Relaxed structures from a DFT study of an N vacancy near the interface of SiO2 on the polar faces of Al0.25Ga0.75N

They can include metastable forms and reference structures, such as a clean host or a free molecule. Learned potentials proposed many of the starting structures, and made any amorphous part.

A periodic cell (Al20Ga59H6N74O73Si33, charge +2, net moment 1 μB), relaxed in r2SCAN:
265
Lattice="11.4786 0 0 -0.4415 11.4701 0 0.8757 -0.6175 24.9292" pbc="T T T"
N 8.504 7.16 0.499
N 2.309 8.823 0.462
N 4.634 11.052 0.604
N 9.414 4.141 0.707
N 3.303 5.702 0.744
N 0.17 6.432 0.728
N 5.43 7.918 0.705
N 6.25 4.88 0.766
N 1.895 0.403 0.88
N 10.385 1.117 0.949
N 7.237 1.889 0.888
N 1.045 3.381 0.869
N 10.767 9.552 0.862
N 7.796 10.31 0.86
N 4.146 2.682 0.971
Ga 10.302 7.7 1.237
Ga 4.104 9.287 1.22
Ga 3.758 0.835 1.318
Ga 8.041 5.392 1.26
Ga 1.931 7.019 1.277
Ga 7.23 8.5 1.31
Al 1.066 10.053 1.287
Ga 6.804 0.069 1.358
Ga 9.027 2.377 1.418
Ga 2.798 3.96 1.44
Ga 11.165 4.685 1.351
Al 5.03 6.16 1.389
Al 9.497 10.842 1.448
Al 0.605 1.642 1.468
Ga 5.923 3.157 1.512
N 10.289 7.714 3.231
N 4.122 9.219 3.244
N 1.116 9.976 3.218
N 6.79 0.078 3.325
N 3.743 0.846 3.309
N 0.641 1.634 3.341
N 11.186 4.679 3.306
N 8.05 5.44 3.263
N 5.022 6.209 3.3
N 1.988 7.004 3.277
N 7.175 8.476 3.273
N 9.46 10.786 3.331
N 8.99 2.394 3.373
N 5.925 3.195 3.434
N 2.824 3.986 3.383
Ga 1.964 0.319 3.879
Ga 10.34 1.115 3.94
Ga 9.407 4.202 3.931
Al 6.336 4.966 3.928
Al 3.277 5.739 3.915
Ga 0.179 6.473 3.875
Ga 8.529 7.214 3.895
Al 5.441 7.979 3.869
Al 2.396 8.751 3.886
Ga 10.798 9.493 3.868
Ga 7.679 10.262 3.918
Ga 4.589 11.011 3.92
Ga 7.226 1.865 3.974
Ga 4.138 2.647 3.952
Ga 1.047 3.426 3.955
N 1.958 0.336 5.842
N 6.343 4.963 5.839
N 3.25 5.748 5.832
N 5.435 8.021 5.799
N 2.421 8.732 5.831
N 10.794 9.51 5.834
N 10.337 1.106 5.895
N 7.21 1.833 5.928
N 4.136 2.645 5.912
N 1.016 3.437 5.899
N 9.46 4.207 5.893
N 0.203 6.444 5.866
N 8.539 7.242 5.865
N 7.644 10.303 5.898
N 4.618 11.003 5.923
Al 1.942 6.974 6.423
Al 4.155 9.242 6.441
Al 6.794 0.084 6.474
Ga 3.713 0.843 6.467
Ga 0.639 1.618 6.476
Ga 8.998 2.395 6.462
Ga 5.919 3.18 6.498
Ga 2.8 3.952 6.463
Al 11.203 4.691 6.455
Ga 8.101 5.458 6.516
Ga 5.029 6.239 6.498
Ga 10.323 7.734 6.452
Ga 7.196 8.501 6.499
Ga 1.076 10.028 6.454
Ga 9.45 10.773 6.456
N 1.95 6.956 8.34
N 6.786 0.104 8.412
N 0.684 1.571 8.438
N 8.989 2.378 8.402
N 2.84 3.906 8.416
N 11.206 4.66 8.352
N 10.298 7.765 8.412
N 4.195 9.23 8.395
N 1.094 10.097 8.44
N 9.452 10.764 8.424
N 3.702 0.879 8.473
N 5.894 3.215 8.482
N 8.058 5.443 8.484
N 5.082 6.245 8.511
N 7.151 8.486 8.495
Ga 0.135 6.457 8.939
Ga 2.388 8.751 8.918
Ga 4.585 11.04 8.887
Ga 10.341 1.111 8.961
Ga 7.23 1.9 9.042
Al 4.146 2.673 8.969
Ga 1.056 3.39 9.04
Ga 9.439 4.166 9.018
Ga 3.297 5.679 9.027
Ga 7.671 10.279 9.013
Al 1.984 0.364 9.066
Al 6.344 4.954 9.129
Ga 8.542 7.236 9.095
Ga 10.809 9.522 9.056
Al 5.44 7.996 9.153
N 4.128 2.705 10.821
N 10.336 1.131 10.879
N 9.453 4.098 10.938
N 0.169 6.492 10.873
N 2.387 8.687 10.864
N 2.05 0.385 11.043
N 7.268 1.878 11.044
N 1.019 3.309 10.997
N 3.226 5.72 11.021
N 8.555 7.249 11.049
N 7.7 10.296 10.984
N 6.337 4.934 11.103
N 10.865 9.568 11.071
Al 1.893 6.947 11.18
N 5.35 8.092 11.159
O 4.568 10.993 11.167
Ga 9.5 10.834 11.447
Ga 11.221 4.676 11.527
Ga 3.796 1.041 11.64
Al 0.583 1.548 11.575
Al 9.06 2.375 11.564
Ga 5.854 3.098 11.568
Ga 1.201 10.043 11.593
Ga 6.912 0.129 11.737
Ga 2.761 3.91 11.661
Ga 8.182 5.407 11.655
Ga 7.221 8.502 11.654
Al 3.941 9.294 11.698
Ga 4.981 6.201 11.816
Ga 10.357 7.73 11.75
O 5.103 1.777 13.059
O 2.676 9.807 13.092
O 11.705 0.951 13.186
H 2.846 3.784 13.172
O 9.25 2.061 13.259
O 11.401 5.155 13.261
H 10.506 7.885 13.269
O 8.701 5.278 13.366
O 7.367 8.927 13.461
O 4.994 6.011 13.635
O 9.08 11.022 13.772
Si 10.306 1.093 13.985
Si 7.588 10.375 14.04
Si 10.089 5.245 14.184
O 3.328 7.751 14.525
Si 5.142 2.302 14.647
O 6.353 3.407 14.695
Si 2.994 9.313 14.67
Si 4.13 6.386 14.95
O 4.375 10.136 14.856
O 3.667 2.796 15.039
O 10.119 3.971 15.166
O 2.946 5.299 15.227
O 10.104 6.545 15.177
O 6.84 10.756 15.383
O 10.629 1.46 15.512
O 5.494 1.097 15.648
O 1.118 3.283 15.663
Si 2.645 3.809 15.799
O 7.731 5.606 15.834
O 1.891 9.539 15.814
Si 5.279 11 15.875
Si 11.043 2.977 16.012
Si 7.091 4.096 16.005
O 5.008 6.637 16.32
Si 8.925 6.674 16.265
O 8.618 8.286 16.448
O 10.915 9.657 16.628
O 8.091 3.023 16.684
O 5.869 4.302 17.05
Si 0.957 9.382 17.169
Si 9.46 9.389 17.326
O 4.897 10.527 17.342
O 2.977 3.785 17.352
O 10.576 3.105 17.56
Si 5.548 5.783 17.637
O 8.554 10.721 17.567
O 9.421 6.196 17.725
O 1.056 7.917 17.892
Si 9.012 2.978 18.038
O 1.44 10.522 18.23
O 6.881 6.291 18.449
Si 3.106 4.593 18.733
O 4.357 5.629 18.702
O 8.845 1.58 18.801
O 9.846 8.902 18.819
Si 8.45 0.03 18.919
O 1.794 5.515 18.946
Si 8.384 5.786 18.908
Si 4.914 10.984 18.918
O 8.507 4.168 19.024
O 6.88 -0.081 19.147
O 4.459 0.855 19.09
Si 1.355 7.042 19.263
Si 1.683 -0.396 19.766
O 3.38 3.405 19.776
O 4.44 9.689 19.778
O 2.091 1.154 19.976
O 2.585 7.783 20
Si 3.576 1.831 20.073
O 11.541 6.879 20.245
Si 9.935 9.825 20.167
O 8.653 10.789 20.221
O 11.184 10.836 20.163
O 8.868 6.485 20.272
Si 3.258 9.069 20.715
O 2.143 10.237 20.81
Si 10.156 7.108 21.046
O 10.002 8.703 21.304
O 4.36 1.877 21.48
O 5.794 -0.272 22.082
O 3.643 8.621 22.232
O 10.089 6.439 22.549
Si 5.261 1.151 22.589
O 6.146 8.627 23.179
O 5.354 4.16 23.257
O 11.487 4.27 23.303
O 1.552 7.304 23.263
O 6.465 1.92 23.368
O 10.206 1.9 23.405
O 8.792 4.098 23.408
O 2.76 4.685 23.366
O 7.4 6.238 23.41
O 1.561 0.867 23.515
Ga 6.033 10.368 23.526
O 8.219 -0.576 23.582
O 4.685 6.592 23.559
O 8.742 8.311 23.587
Si 2.711 8.362 23.555
O 10.356 10.329 23.632
O 4.144 0.657 23.738
Ga 7.029 3.699 23.734
Ga 1.2 5.561 23.694
Si 8.96 6.721 23.682
O 2.036 9.853 23.683
Si 10.22 3.447 23.814
Ga 11.294 0.576 23.889
Si 4.212 5.057 23.866
Si 6.155 7.222 23.851
Si 2.737 -0.063 24.043
Si 8.88 9.84 24.011
H 8.078 1.245 24.791
H 1.951 2.753 24.772
H 11.584 9.028 24.769
H 5.11 2.107 24.886

A periodic cell (Al20Ga59H6N74O73Si33, charge +3), relaxed in r2SCAN:
265
Lattice="11.4786 0 0 -0.4415 11.4701 0 0.8757 -0.6175 24.9292" pbc="T T T"
N 8.506 7.165 0.487
N 2.314 8.825 0.472
N 4.637 11.056 0.612
N 9.417 4.146 0.707
N 3.306 5.704 0.745
N 0.175 6.436 0.732
N 5.429 7.922 0.71
N 6.252 4.883 0.772
N 1.897 0.406 0.891
N 7.238 1.891 0.9
N 1.046 3.383 0.872
N 10.765 9.553 0.866
N 7.795 10.316 0.866
N 10.384 1.122 0.956
N 4.147 2.683 0.983
Ga 10.302 7.701 1.237
Ga 4.106 9.291 1.227
Ga 3.759 0.835 1.326
Ga 8.043 5.398 1.257
Ga 1.935 7.02 1.282
Ga 7.232 8.502 1.308
Al 1.065 10.053 1.287
Ga 6.804 0.071 1.368
Ga 9.028 2.383 1.424
Ga 2.798 3.963 1.44
Ga 11.168 4.689 1.352
Al 5.031 6.162 1.393
Al 0.606 1.645 1.473
Ga 5.924 3.16 1.518
Al 9.498 10.844 1.453
N 10.289 7.708 3.236
N 1.114 9.969 3.221
N 6.791 0.073 3.342
N 3.744 0.84 3.323
N 0.639 1.632 3.347
N 11.186 4.676 3.308
N 8.051 5.438 3.264
N 5.022 6.205 3.305
N 1.988 6.998 3.284
N 7.177 8.471 3.275
N 4.124 9.216 3.258
N 9.46 10.782 3.338
N 8.99 2.392 3.383
N 5.926 3.193 3.444
N 2.822 3.984 3.386
Ga 1.959 0.312 3.873
Ga 10.34 1.109 3.943
Ga 4.135 2.648 3.949
Ga 9.408 4.202 3.931
Al 6.338 4.966 3.932
Al 3.278 5.734 3.92
Ga 0.179 6.466 3.879
Ga 8.53 7.208 3.899
Al 5.445 7.972 3.87
Al 2.394 8.744 3.887
Ga 10.798 9.486 3.87
Ga 7.681 10.253 3.921
Ga 4.59 11.005 3.928
Ga 7.226 1.863 3.977
Ga 1.046 3.424 3.957
N 1.951 0.322 5.838
N 6.346 4.959 5.848
N 3.253 5.739 5.84
N 5.441 8.006 5.805
N 2.418 8.719 5.833
N 10.792 9.497 5.843
N 10.335 1.092 5.903
N 7.208 1.824 5.939
N 4.13 2.643 5.912
N 1.013 3.427 5.904
N 9.46 4.202 5.897
N 0.202 6.429 5.877
N 8.537 7.228 5.874
N 7.646 10.287 5.911
N 4.62 10.992 5.961
Ga 3.695 0.847 6.443
Ga 9.002 2.393 6.45
Al 1.94 6.96 6.425
Al 4.152 9.211 6.432
Al 6.81 0.074 6.473
Ga 0.639 1.609 6.472
Ga 5.912 3.177 6.488
Ga 2.792 3.947 6.469
Al 11.2 4.675 6.468
Ga 8.104 5.446 6.53
Ga 5.028 6.228 6.508
Ga 10.321 7.718 6.454
Ga 7.198 8.484 6.506
Ga 1.077 10.015 6.453
Ga 9.451 10.759 6.461
N 1.951 6.936 8.344
N 0.685 1.551 8.435
N 8.989 2.371 8.388
N 2.829 3.891 8.427
N 11.202 4.63 8.374
N 10.293 7.741 8.417
N 4.195 9.194 8.395
N 1.1 10.078 8.441
N 9.448 10.744 8.445
N 6.801 0.085 8.454
N 3.687 0.87 8.46
N 5.882 3.21 8.474
N 8.062 5.421 8.509
N 5.079 6.235 8.533
N 7.154 8.463 8.515
Ga 4.562 11.019 8.729
Ga 10.341 1.109 8.939
Ga 0.137 6.434 8.933
Ga 2.385 8.726 8.927
Ga 7.233 1.926 9.003
Al 4.137 2.659 8.962
Ga 9.439 4.136 9.049
Ga 3.292 5.661 9.038
Ga 10.819 9.494 9.043
Ga 7.686 10.231 9.029
Al 1.976 0.344 9.072
Ga 1.054 3.357 9.063
Al 6.339 4.942 9.138
Ga 8.544 7.213 9.121
Al 5.449 7.982 9.184
N 10.327 1.128 10.845
N 4.117 2.679 10.811
N 0.169 6.459 10.861
N 2.39 8.659 10.871
N 7.252 1.888 11.018
N 1.01 3.249 11.042
N 9.444 4.031 10.988
N 3.22 5.689 11.044
N 2.042 0.357 11.057
N 6.332 4.912 11.114
N 8.557 7.223 11.079
N 10.863 9.537 11.05
N 7.694 10.267 11.093
Al 1.889 6.919 11.194
N 5.371 8.086 11.209
O 4.575 10.976 11.264
Ga 6.84 0.113 11.387
Ga 9.531 10.832 11.397
Ga 11.224 4.644 11.515
Al 0.549 1.468 11.616
Al 9.046 2.289 11.627
Ga 5.825 3.088 11.58
Ga 1.192 10.013 11.612
Ga 3.778 1.029 11.65
Ga 2.757 3.872 11.678
Ga 8.18 5.372 11.661
Ga 10.369 7.705 11.737
Al 3.935 9.266 11.724
Ga 4.98 6.185 11.821
Ga 7.245 8.461 11.797
O 5.105 1.794 13.04
O 11.552 0.614 13.125
O 2.622 9.8 13.084
H 2.889 3.701 13.188
O 11.427 5.192 13.235
H 10.575 7.893 13.246
O 9.132 1.657 13.265
O 8.704 5.21 13.377
O 5.024 6.034 13.642
O 7.535 8.674 13.614
Si 10.229 0.787 14.086
Si 10.115 5.232 14.147
O 9.126 10.73 14.307
O 3.243 7.704 14.459
Si 5.204 2.251 14.641
Si 2.98 9.283 14.637
O 6.332 3.447 14.656
Si 7.986 9.651 14.774
O 4.375 10.081 14.778
Si 4.103 6.382 14.92
O 10.182 3.953 15.109
O 10.091 6.576 15.111
O 3.744 2.685 15.157
O 3 5.22 15.199
O 5.719 0.996 15.506
O 10.69 1.423 15.486
O 1.171 3.218 15.605
O 6.791 10.367 15.554
O 7.66 5.751 15.745
Si 2.691 3.747 15.81
O 1.947 9.536 15.83
Si 5.286 10.89 15.845
Si 7.049 4.201 15.93
Si 11.091 2.938 15.951
Si 8.86 6.8 16.09
O 8.679 8.632 16.067
O 4.94 6.723 16.3
O 8.106 3.177 16.58
O 11.022 9.748 16.629
O 5.85 4.404 16.996
Si 1.055 9.417 17.196
Si 9.564 9.629 17.28
O 4.686 10.57 17.29
O 2.909 3.804 17.382
O 10.589 3.112 17.49
O 8.681 10.963 17.468
Si 5.476 5.863 17.61
O 9.255 6.638 17.622
Si 9.015 3.117 17.938
O 1.069 7.951 17.905
O 1.532 10.554 18.25
O 6.794 6.418 18.41
O 4.302 5.67 18.676
O 9.734 9.021 18.746
Si 8.433 0.186 18.83
O 8.698 1.767 18.751
O 8.593 4.403 18.83
Si 3.063 4.622 18.754
Si 8.326 6.001 18.819
Si 5.311 -0.452 18.858
O 6.882 -0.131 18.927
O 1.757 5.548 19
O 4.502 0.931 19.109
Si 1.351 7.09 19.292
Si 1.708 -0.359 19.777
O 3.384 3.452 19.803
O 4.421 9.751 19.774
O 2.113 1.188 19.983
O 2.586 7.827 20.017
Si 3.593 1.877 20.096
Si 9.884 9.936 20.119
O 11.186 10.87 20.08
O 8.652 10.967 20.134
O 8.825 6.626 20.203
O 11.498 6.991 20.225
Si 3.26 9.115 20.733
O 2.126 10.268 20.846
Si 10.107 7.205 21.021
O 9.916 8.806 21.246
O 4.36 1.911 21.509
O 5.812 -0.246 22.077
O 3.656 8.658 22.241
O 10.045 6.491 22.492
Si 5.264 1.164 22.604
O 5.366 4.186 23.248
O 6.142 8.64 23.188
O 11.464 4.32 23.296
O 1.575 7.304 23.254
O 6.459 1.933 23.393
O 10.223 1.92 23.396
O 8.791 4.118 23.409
O 2.764 4.676 23.369
O 7.389 6.253 23.406
O 1.565 0.867 23.521
Ga 6.033 10.383 23.528
O 8.22 -0.561 23.585
O 4.669 6.608 23.564
O 8.739 8.328 23.587
Si 2.726 8.365 23.564
O 10.355 10.343 23.634
O 4.151 0.643 23.744
Ga 7.031 3.713 23.744
Ga 1.215 5.567 23.7
Si 8.949 6.736 23.67
O 2.033 9.849 23.702
Si 10.221 3.466 23.812
Ga 11.296 0.589 23.898
Si 4.213 5.064 23.866
Si 6.144 7.234 23.856
Si 8.88 9.854 24.017
Si 2.738 -0.064 24.053
H 8.076 1.245 24.803
H 1.955 2.752 24.775
H 11.584 9.032 24.773
H 5.119 2.105 24.897

A periodic cell (Al20Ga59H6N74O73Si33, charge +1), relaxed in r2SCAN:
265
Lattice="11.4786 0 0 -0.4415 11.4701 0 0.8757 -0.6175 24.9292" pbc="T T T"
N 8.504 7.16 0.493
N 2.309 8.824 0.454
N 4.633 11.052 0.598
N 9.414 4.142 0.699
N 3.304 5.702 0.739
N 0.171 6.432 0.722
N 5.43 7.918 0.7
N 6.25 4.879 0.759
N 1.894 0.403 0.872
N 10.385 1.118 0.94
N 7.237 1.89 0.879
N 1.046 3.38 0.863
N 10.768 9.553 0.854
N 7.796 10.311 0.852
N 4.147 2.682 0.965
Ga 10.303 7.701 1.236
Ga 4.104 9.288 1.221
Ga 3.757 0.836 1.32
Ga 11.165 4.685 1.35
Ga 8.041 5.392 1.259
Ga 1.931 7.02 1.276
Ga 7.231 8.501 1.309
Al 1.066 10.054 1.286
Ga 6.804 0.07 1.357
Ga 9.026 2.378 1.415
Ga 2.799 3.959 1.439
Al 5.031 6.16 1.388
Al 9.497 10.842 1.445
Al 0.605 1.642 1.465
Ga 5.923 3.156 1.51
N 10.289 7.714 3.222
N 4.122 9.219 3.236
N 1.118 9.977 3.212
N 6.79 0.079 3.316
N 3.743 0.846 3.302
N 0.642 1.634 3.334
N 11.186 4.679 3.301
N 8.05 5.44 3.256
N 5.023 6.209 3.294
N 1.988 7.006 3.271
N 7.175 8.476 3.266
N 9.46 10.787 3.323
N 8.99 2.395 3.364
N 5.926 3.195 3.428
N 2.825 3.986 3.378
Ga 1.966 0.32 3.884
Ga 10.34 1.116 3.94
Ga 9.407 4.2 3.933
Al 6.336 4.966 3.93
Al 3.278 5.74 3.916
Ga 0.179 6.474 3.876
Ga 8.53 7.215 3.896
Al 5.441 7.981 3.871
Al 2.398 8.753 3.888
Ga 10.799 9.494 3.867
Ga 7.678 10.264 3.92
Ga 4.59 11.012 3.924
Ga 7.227 1.864 3.976
Ga 4.14 2.645 3.957
Ga 1.048 3.426 3.955
N 1.962 0.337 5.84
N 6.344 4.963 5.834
N 3.251 5.75 5.826
N 5.433 8.023 5.793
N 2.424 8.735 5.827
N 10.796 9.51 5.823
N 10.339 1.109 5.884
N 7.211 1.831 5.921
N 4.139 2.642 5.91
N 1.017 3.438 5.893
N 9.46 4.206 5.889
N 0.204 6.446 5.86
N 8.541 7.243 5.857
N 7.643 10.306 5.888
N 4.619 11.003 5.908
Al 1.944 6.977 6.424
Al 6.79 0.083 6.487
Ga 3.72 0.837 6.483
Ga 0.639 1.618 6.479
Ga 8.997 2.392 6.471
Ga 5.924 3.177 6.507
Ga 2.803 3.952 6.464
Al 11.203 4.692 6.456
Ga 8.101 5.46 6.518
Ga 5.031 6.241 6.502
Ga 10.323 7.738 6.457
Ga 7.197 8.504 6.502
Al 4.16 9.249 6.454
Ga 1.076 10.029 6.46
Ga 9.452 10.776 6.455
N 11.207 4.663 8.346
N 1.95 6.958 8.334
N 6.78 0.102 8.404
N 0.684 1.573 8.433
N 8.989 2.375 8.403
N 2.841 3.909 8.41
N 10.3 7.769 8.411
N 4.198 9.237 8.396
N 1.093 10.097 8.437
N 9.46 10.768 8.4
N 3.707 0.876 8.472
N 5.899 3.212 8.48
N 8.059 5.446 8.478
N 5.083 6.245 8.505
N 7.153 8.486 8.478
Ga 0.135 6.46 8.943
Ga 2.392 8.754 8.92
Ga 10.34 1.103 8.973
Al 4.148 2.672 8.963
Ga 1.056 3.391 9.04
Ga 9.438 4.165 9.015
Ga 3.298 5.682 9.028
Ga 7.679 10.286 9.025
Ga 4.595 11.041 8.973
Al 1.986 0.366 9.066
Ga 7.232 1.881 9.071
Al 6.345 4.952 9.131
Ga 8.538 7.244 9.101
Ga 10.803 9.533 9.069
Al 5.446 8.002 9.153
N 4.127 2.71 10.81
N 10.338 1.128 10.883
N 9.455 4.11 10.929
N 0.171 6.491 10.873
N 2.38 8.685 10.862
N 7.719 10.307 10.935
N 2.042 0.389 11.034
N 1.021 3.314 10.991
N 3.227 5.724 11.017
N 8.554 7.252 11.048
N 7.275 1.872 11.053
N 6.334 4.935 11.099
N 5.352 8.095 11.148
N 10.864 9.575 11.075
O 4.508 10.986 11.09
Al 1.893 6.948 11.181
Ga 11.219 4.678 11.525
Ga 9.482 10.83 11.504
Ga 3.8 1.035 11.618
Al 0.581 1.55 11.573
Al 9.064 2.386 11.554
Ga 5.86 3.087 11.563
Ga 1.198 10.048 11.588
Ga 2.767 3.909 11.654
Ga 8.18 5.416 11.651
Ga 10.352 7.739 11.748
Ga 7.235 8.545 11.664
Al 3.944 9.306 11.675
Ga 4.988 6.214 11.808
Ga 7.013 0.148 11.93
O 5.062 1.804 13.05
O 2.687 9.804 13.09
O 11.727 0.973 13.19
H 2.839 3.797 13.167
O 9.29 2.123 13.252
O 11.385 5.138 13.267
H 10.53 7.871 13.264
O 8.683 5.259 13.367
O 7.402 8.965 13.448
O 4.973 6.014 13.63
O 9.073 11.054 13.684
Si 7.448 10.509 13.882
Si 10.304 1.091 13.957
Si 10.07 5.237 14.183
O 3.297 7.74 14.546
Si 5.122 2.29 14.641
O 6.334 3.398 14.703
Si 2.993 9.311 14.669
Si 4.115 6.381 14.948
O 4.377 10.11 14.878
O 3.651 2.784 15.052
O 10.104 3.986 15.197
O 2.936 5.29 15.235
O 10.079 6.547 15.168
O 6.86 10.74 15.367
O 10.611 1.454 15.496
O 5.477 1.079 15.631
O 1.102 3.277 15.669
Si 2.63 3.8 15.799
O 7.714 5.591 15.843
O 1.875 9.546 15.806
Si 5.32 10.985 15.857
Si 11.025 2.963 16.007
Si 7.077 4.081 16.008
O 5 6.624 16.32
Si 8.911 6.663 16.265
O 8.599 8.263 16.484
O 10.895 9.654 16.627
O 8.076 3.009 16.694
O 5.859 4.288 17.062
Si 0.941 9.384 17.155
Si 9.438 9.384 17.324
O 4.935 10.533 17.338
O 2.961 3.778 17.355
O 10.566 3.077 17.563
Si 5.543 5.774 17.634
O 8.536 10.714 17.589
O 9.419 6.167 17.72
O 1.048 7.918 17.885
Si 9.004 2.964 18.042
O 1.423 10.52 18.226
O 6.876 6.277 18.454
Si 3.099 4.591 18.728
O 4.351 5.626 18.702
O 8.832 1.574 18.82
O 9.847 8.905 18.82
Si 8.439 0.024 18.936
O 1.788 5.516 18.944
Si 8.38 5.772 18.903
Si 4.916 10.985 18.906
O 8.503 4.155 19.033
O 4.451 0.854 19.074
O 6.872 -0.079 19.192
Si 1.348 7.044 19.253
Si 1.676 -0.397 19.76
O 3.373 3.405 19.777
O 4.43 9.691 19.766
O 2.089 1.152 19.972
O 2.577 7.783 19.994
Si 3.575 1.828 20.06
O 11.537 6.875 20.239
Si 9.934 9.824 20.166
O 8.65 10.784 20.238
O 11.18 10.84 20.17
O 8.865 6.479 20.266
Si 3.252 9.069 20.705
O 2.136 10.235 20.805
Si 10.152 7.105 21.037
O 10.004 8.699 21.302
O 4.366 1.872 21.464
O 5.783 -0.281 22.087
O 3.641 8.617 22.221
O 10.085 6.437 22.543
Si 5.259 1.149 22.581
O 6.146 8.625 23.175
O 5.352 4.157 23.254
O 11.486 4.273 23.295
O 1.552 7.306 23.258
O 6.466 1.917 23.354
O 10.21 1.902 23.395
O 8.79 4.094 23.399
O 2.76 4.687 23.36
O 7.4 6.238 23.405
O 1.558 0.866 23.506
Si 2.712 8.364 23.548
Ga 6.03 10.366 23.529
O 8.217 -0.578 23.572
O 4.686 6.589 23.553
O 8.742 8.312 23.579
O 10.353 10.331 23.622
O 4.138 0.67 23.731
Ga 7.029 3.696 23.732
Ga 1.2 5.562 23.692
Si 8.96 6.723 23.677
O 2.042 9.857 23.67
Si 10.22 3.448 23.808
Si 6.155 7.222 23.849
Ga 11.293 0.576 23.884
Si 4.212 5.056 23.864
Si 2.736 -0.06 24.037
Si 8.879 9.841 24.004
H 8.077 1.245 24.782
H 1.953 2.754 24.766
H 11.587 9.028 24.761
H 5.108 2.106 24.879
